Computed values

Q: What does LDA give for Ga2InO6Sc (P-6m2, no. 187) (2:2 superlattice)?
A: The m_h* (harmonic average over directions) is 2.671 m_e.

Q: What does PBE give for C4TaTiV2 (P2/c, no. 13) (2:2 superlattice)?
A: The V/N is 9.9 Å³ per atom.